* Sc$_{3}$AgZn$_{8}$ in P3m1: r2SCAN (remark: doubtful) enthalpy of mixing ΔH$_{mix}$ from the P63/mmc end members ScZn$_{2}$ and AgZn$_{2}$ -30.99 meV/atom
* ScAg$_{3}$Zn$_{8}$ in P3m1: HSE06 (remark: doubtful) enthalpy of mixing ΔH$_{mix}$ from the P63/mmc end members ScZn$_{2}$ and AgZn$_{2}$ -10.84 meV/atom